DFT results

With HSE06, we obtain for a Ga vacancy near the interface of Al2O3 on As-terminated In0.5Ga0.5As(001) (5.4 Å into the In0.5Ga0.5As from interface 1, the upper As-terminated (001) face of In0.5Ga0.5As against Al2O3, at a site bonded to 4 As) (remark: one site in one model; the defect moves or rebonds away from this site; this method missed its lab check) an A_iso(115In) of the atom with the highest spin population, q = +2 of 1750.4 MHz.